Computed values

transition-state theory on r2SCAN+rVV10 predicts that the reaction Ge-Ge + H2O → Ge-OH + H-Ge of one molecule with one Ge-Ge bond in a-GeSe (at one 2.5 Å bond picked as typical, with the attacked Ge bonded to 2 Se and 2 Ge, and the leaving Ge to 2 Se and 2 Ge at angles of 92°, 99° and 144° to the bond) (remark: not checked against measurements; a learned potential made the glass; no tunnelling or back reaction) has a log10 of the frequency factor in s⁻¹ at 900 °C, zero-point term included of 12.5.

transition-state theory on r2SCAN+rVV10 predicts that the reaction Si-OH + CH3OH → Si-OCH3 + H2O of one molecule with one Si-OH bond in amorphous SiO2 with one OH group to six Si (modelled as Si36O75H6) (at one 1.62 Å bond picked for a low product, with the attacked Si bonded to 4 O, and the leaving O to 1 H and 1 Si at an angle of 115° to the bond) (remark: not checked against measurements; the glass is a bond-switching model; no tunnelling or back reaction) has a log10 of the frequency factor in s⁻¹ at 900 °C, zero-point term included of 12.8.

transition-state theory on r2SCAN+rVV10 predicts that the reaction Hf-O + NH3 → Hf-NH2 + H-O of one molecule with one Hf-O bond in amorphous Hf2Si2O5N2 (at one 2.33 Å bond picked as typical, with the attacked Hf bonded to 5 O and 2 N, and the leaving O to 1 Si and 2 Hf at angles of 87° and 108° to the bond) (remark: not checked against measurements; a learned potential made the glass; other bonds change too; includes the molecule's move from another atom, where it may react more easily; the attacked bond doesn't fully break; no tunnelling or back reaction) has a log10 of the frequency factor in s⁻¹ at 25 °C, zero-point term included of 15.3, a log10 of the frequency factor in s⁻¹ at 400 °C, zero-point term included of 14.1 and a log10 of the frequency factor in s⁻¹ at 900 °C, zero-point term included of 13.7.

transition-state theory on r2SCAN+rVV10 predicts that the reaction S-S + H2 → S-H + H-S of one molecule with one S-S bond in a-GeS2 (at one 2.06 Å bond picked for a low transition state, for a low product and as typical, with the attacked S bonded to 1 S and 1 Ge, and the leaving S to 1 S and 1 Ge at an angle of 101° to the bond) (remark: not checked against measurements; a learned potential made the glass; other bonds change too; no tunnelling or back reaction) has a log10 of the frequency factor in s⁻¹ at 900 °C, zero-point term included of 10.4.

transition-state theory on r2SCAN+rVV10 predicts that the reaction Ge-Se + HBr → Ge-Br + H-Se of one molecule with one Ge-Se bond in amorphous GeSe2 (at one 2.36 Å bond picked as typical, with the attacked Ge bonded to 4 Se, and the leaving Se to 2 Ge at an angle of 102° to the bond) (remark: not checked against measurements; a learned potential made the glass; no tunnelling or back reaction) has a log10 of the frequency factor in s⁻¹ at 900 °C, zero-point term included of 12.9.

transition-state theory on r2SCAN+rVV10 predicts that the reaction Si-O + H2 → Si-H + H-O of one molecule with one Si-O bond in x = 1.5 composition of a-SiOₓ modeled by Si44O66 (at one 1.6 Å bond picked as typical, with the attacked Si bonded to 4 O, and the leaving O to 2 Si at an angle of 156° to the bond) (remark: not checked against measurements; the glass is a bond-switching model; the attacked bond doesn't fully break; a higher saddle may lie on the way; no tunnelling or back reaction) has a log10 of the frequency factor in s⁻¹ at 25 °C, zero-point term included of 12.2, a log10 of the rate constant in s⁻¹ from the pre-reaction complex at 400 °C of -5.4, a log10(r/s⁻¹) for the per-bond rate r at 400 °C and an equilibrium gas pressure of 1 bar of -13.0, a log10 of the frequency factor in s⁻¹ at 400 °C, zero-point term included of 12.1, a log10 of the rate constant in s⁻¹ from the pre-reaction complex at 900 °C of 1.9 and a log10(r/s⁻¹) for the per-bond rate r at 900 °C and an equilibrium gas pressure of 1 bar of -4.7.

transition-state theory on r2SCAN+rVV10 predicts that the reaction Al-N + NH3 → Al-NH2 + H-N of one molecule with one Al-N bond in a-Al3O3N (at one 1.91 Å bond picked as typical, with the attacked Al bonded to 1 O and 3 N, and the leaving N to 4 Al at angles of 87°, 113° and 114° to the bond) (remark: not checked against measurements; a learned potential made the glass; other bonds change too; includes the molecule's move from another atom, where it may react more easily; the attacked bond doesn't fully break; no tunnelling or back reaction) has a log10 of the frequency factor in s⁻¹ at 25 °C, zero-point term included of 14.7, a log10 of the frequency factor in s⁻¹ at 400 °C, zero-point term included of 13.8 and a log10 of the frequency factor in s⁻¹ at 900 °C, zero-point term included of 13.6.